| compound | space group | case | functional | remark | surface energy [J/m2] |
|---|---|---|---|---|---|
| Co3V (0001) | R-3m, rhombohedral | film thickness 13.9 Å | PBEsol | doubtful | 3.01 |
| Hf3ZrCo2 | Pmc21 | (110) surface, 7.6 Å film | PBEsol | - | 2.23 |